Task: estimate the PBE+D3 result for Br6 Ca1 Cs1 Rb1 Zn1 [F-43m, No. 216].
Answer: shear modulus (Hill average) 14.35 GPa, Young's modulus (Hill average) 36.91 GPa and highest zone-centre vibration of the computed cell 200.9 cm⁻¹

Task: estimate the GGA-PBEsol result for wurtzite mercury telluride(10-10) surface (12.0 Å film).
Answer: electron affinity 4.46 eV
Experiment gives HgTe (F-43m) an electron affinity of 5.5 eV.